Calculated properties

[PBEsol] NaBGeO₄ (I-4) (remark: without LO-TO splitting): highest zone-center phonon = 927 cm⁻¹